Simulation summary

V4N3 (space group I4/mmm, No. 139); r2SCAN+rVV10; D(E) averaged from about 0.4 eV below to about 0.4 eV above E_F 0.597 states/eV per atom
Mg6ZnIn2 (space group P-62m, No. 189); vdW-DF2; D(E) averaged from about 0.4 eV below to about 0.4 eV above E_F 0.396 states/eV per atom